Computed values

[r²SCAN+rVV10] initially bare GaAs(110), after adsorbing 8.9 HBr per nm², 1.35 nm² cell (remark: a rebuilt layer, which a real surface needn't reach): number of broken back bonds per cell = 11
[PBE0-D3(BJ)//ωB97X-D3(BJ)] the gas-phase dissociative ionization e⁻ + NbO(OH)(OiPr)2 → NbO(OiPr)2 + OH⁺ + 2 e⁻ (remark: not checked against measurements): thermochemical onset at 0 K = 17.96 eV
[PBEsol ΔSCF on HSE06 geometries] GaN capped with Si3N4 on its polar surfaces, N atom (bonded to 1 H at 1.02 Å and 3 Ga at 1.93 to 1.95 Å; bonded to the added H; 0.9 Å into the GaN from the interface at the N face (000-1) of GaN) at interstitial H (charge +1; 0.2 Å into the amorphous Si3N4 from the interface at the N face (000-1) of GaN) in a stack (remark: atoms' shifts narrowly missed their lab check; one small model of the interface): N 1s binding energy shift with respect to the same atom without the defect = 2.41 eV, initial-state N 1s binding energy shift relative to the same atom in the defect-free structure = 1.95 eV, core-hole screening contribution to the N 1s shift with respect to the same atom in the absence of the defect = 0.46 eV
[r²SCAN+rVV10] α-cristobalite SiO2(101) surface with 4.9 single silanol groups per nm², band of the antisymmetric deformation of CH3 bonded to O (6 modes per cell) at the reacting site after the step O-H* + Si(nPr)(OMe)3 → O-Si(OMe)3* + C3H8, 1.6 nm² cell (remark: not checked against measurements; the product may have lower forms): per-cell infrared absorption intensity for light polarized normal to the surface = 14 km/mol